Computed values

Q: What does the study of adsorption in HSE06+D4 (starting from r2SCAN's structures) give for the (111) surface of CeTh7O16 (Fm-3m) (remark: on one of two sides that nearly tie)?
A: The ΔE$_{ads}$(H$_2$O) at the HSE06-D4 level is -0.74 eV.

Task: estimate the the study of adsorption in HSE06+D4 (starting from r2SCAN's structures) result for a Bi1 O6 Sc1 Y2(0001) slab (R-3).
Answer: ΔE$_{ads}$(H$_2$O) at the HSE06-D4 level -0.56 eV

Task: estimate the the study of adsorption in HSE06+D4 (starting from r2SCAN's structures) result for a (001)-oriented surface of ordered Hf$_{0.5}$Ti$_{0.5}$O$_2$ (C2/m).
Answer: ΔE$_{ads}$(H$_2$O) at the HSE06-D4 level -0.78 eV, ΔE$_{ads}$(NH$_3$) at the HSE06-D4 level -1.09 eV and HSE06-D4 relative adsorption energy ΔΔE_ads(H$_2$O − NH$_3$) 0.31 eV